Computed values

We ran HSE on GaTaO3 (C2/m) and found that its total magnetic moment per atom is 0.00 μ_B/atom.
We ran HSE on W₈Cu₄BiY₃O₃₂ (C2) and found that its total magnetic moment per atom is 0.00 μ_B/atom.
When strontium scandate (Cmcm) is calculated with r2SCAN+rVV10, the total magnetic moment per atom is 0.00 μ_B/atom.
We ran r²SCAN on VTi₂O₅ (C2/c) and found that its total magnetic moment per atom is 0.00 μ_B/atom.
When Co2NbGa (P4/mmm) is calculated with r2SCAN+rVV10, the total magnetic moment per atom is 0.51 μ_B/atom. When Co2NbGa (Fm-3m) is measured, the saturation moment per atom is 0.347 μB (at 4.2 or 5 K).
We ran r2SCAN+U on Ni3Fe4(PO4)6 (P-1) and found that its total magnetic moment per atom is 0.00 μ_B/atom.
We ran r2SCAN+rVV10 on Hf₄ON (P2/m) and found that its total magnetic moment per atom is 0.00 μ_B/atom.
When HgAg₂SiSe₂S₂ (C2) is calculated with r2SCAN+rVV10, the total magnetic moment per atom is 0.00 μ_B/atom.
When spinel Ni₃O₄ is calculated with r²SCAN, the total magnetic moment per atom is 0.00 μ_B/atom.
We ran r²SCAN on Li3Rh2In3 (R3m) and found that its total magnetic moment per atom is 0.00 μ_B/atom.
We ran r2SCAN+rVV10 on Hf₂Y₂N₃ (R3̄m) (remark: the magnetic order is undecided) and found that its total magnetic moment per atom is 0.00 μ_B/atom.
When miassite (Rh₁₇S₁₅) is calculated with revTPSS, the total magnetic moment per atom is 0.00 μ_B/atom.
We ran r²SCAN on GaTi₂Si₃ (Amm2) and found that its total magnetic moment per atom is 0.00 μ_B/atom.
We ran r2SCAN+rVV10 on CrB₃₁N₃₂ (Imm2) (remark: the magnetic order is undecided) and found that its total magnetic moment per atom is 0.05 μ_B/atom.
When MoTiN₂ (P6₃/mmc) is calculated with r²SCAN, the total magnetic moment per atom is 0.00 μ_B/atom.
We ran GGA-PBEsol on HfBaN₂ (P4/nmm) and found that its total magnetic moment per atom is 0.00 μ_B/atom.
We ran r²SCAN on Al₅Hf₂Ge (P4/mmm) and found that its total magnetic moment per atom is 0.00 μ_B/atom.
We ran r2SCAN+rVV10 on Nb₃As₅O₁₅ (Pnc2) and found that its total magnetic moment per atom is 0.00 μ_B/atom.
When Fe₄HgMg₃P₁₆O₄₈ (P2) is calculated with r2SCAN+U, the total magnetic moment per atom is 0.00 μ_B/atom.
When half-Heusler lanthanum platinum bismuthide is calculated with rev-vdW-DF2, the total magnetic moment per atom is 0.00 μ_B/atom.
We ran r2SCAN+rVV10 on SnCa₃Te₄ (P4/mmm) and found that its total magnetic moment per atom is 0.00 μ_B/atom.
We ran r2SCAN+rVV10 on Al₃Y₅C₄ (P4/mbm) and found that its total magnetic moment per atom is 0.00 μ_B/atom.
When Sc₂SiTe (P6₃/mmc) is calculated with r²SCAN, the total magnetic moment per atom is 0.00 μ_B/atom.
When MnFe8Ga7Te8O48 (C2) is calculated with HSE, the total magnetic moment per atom is 0.08 μ_B/atom.